First-principles data

We ran r2SCAN+rVV10 on Hf₀.₅Zr₀.₅O₂:Ba (6.25 cat%) in the monoclinic P21/c phase with compensating V_O on 3.12% of sites (coherent with the (001) plane of the polar phase at 0% biaxial strain, in its own most stable orientation, one SQS supercell (Hf₁₅Zr₁₅Ba₂O₆₂)) and found that its mean Born charge of barium is 2.88 e, its mean Born charge of hafnium is 5.15 e, its mean Born charge of zirconium is 5.20 e and its mean Born charge of oxygen is -2.60 e.